ScSb₃S₆ (P2₁/m, monoclinic)
functional: r²SCAN+rVV10
highest phonon frequency: 371 cm-1
mean phonon frequency: 186 cm-1
Debye temperature of the mean phonon frequency: 356 K
widest phonon gap: 13 cm-1
zero point energy: 34.5 meV/atom
isochoric specific heat at 298 K: 0.382 J/(g K)

AgFe₂F₈ (C2/m, monoclinic)
functional: r²SCAN+U and HSE06
electronic permittivity: 3.01
ionic permittivity: 5.71
refractive index: 1.74
birefringence: 0.244
reflectance below the gap: 0.072
electronic polarisability: 13.1 Å³ per formula unit

NiMn₂O₈ (P3̄, trigonal)
functional: r²SCAN+U+rVV10
remark: without LO-TO splitting
highest zone-center phonon: 1048 cm⁻¹

Zr3Ni4Bi2Sb2 (I-42m)
functional: r2SCAN
remark: without LO-TO splitting
highest zone-center phonon: 236 cm⁻¹